Calculated properties

At the r2SCAN level, the Pd-Cu-Zn compound PdCu₅Zn₂ [Pbam, no. 55] shows a plasma energy ħω_p of 6.19 eV, a √⟨v_F²⟩ of 7.63 ×10⁵ m/s, a ρ0λ product of 10.3 ×10⁻¹⁶ Ω m², a smallest principal plasma frequency of 5.76 eV, a maximum plasma energy ħω_p of 6.68 eV and a product of bulk resistivity and mean free path (ρ0λ) along the optimal axis of 9.32 ×10⁻¹⁶ Ω m².

According to r2SCAN, the Ti-Fe-Pd compound Ti₆FePd [C2/m, no. 12] has a plasma energy ħω_p of 2.69 eV, a √⟨v_F²⟩ of 2.31 ×10⁵ m/s, a ρ0λ product of 16.9 ×10⁻¹⁶ Ω m², a smallest principal plasma frequency of 2.36 eV, a maximum plasma energy ħω_p of 3.23 eV and a product of bulk resistivity and mean free path (ρ0λ) along the optimal axis of 12.7 ×10⁻¹⁶ Ω m².